crystal, space group, system, functional, remark, result, lab value
Pt2NiTi3, R3m, -, r²SCAN, -, mean atomic volume 17.7 A^3/atom, -
BaPbBi2, Cmcm, on the lattice of BaSnBi2, LDA, doubtful, N(E) within ~0.2 eV of E_F 0.390 states/eV per atom, -
In2B3N3P2, I-4m2, -, PET-OMat-S (machine-learned potential), without LO-TO splitting, highest Γ-point phonon frequency 964 1/cm, -
Ti2ZrSnS8, P2/m, -, GW (G₀W₀@r²SCAN), -, theoretical minimum direct band gap 1.392 eV, -
Pb2LiCuS2F2, P-4m2, -, HSE12, -, theoretical minimum direct band gap 2.227 eV, -
LaFeO3, P4mm, -, rev-vdW-DF2, -, largest local magnetic moment (spin contribution) 3.429 μ_B; median energy of optical transitions 1.400 eV, LaFeO3 (Pnma): ordered moment 4.6 μB (for Fe)
MgZnGa, I4mm, -, HSE06, doubtful, mean magnitude of the group velocity on the Fermi surface 14.03 10⁵ m/s, -
B2Al2P3Sb, Cm, -, MACE-MPA-0+D3(BJ) (machine-learned potential), -, Debye temperature (elastic) 430.3 K, -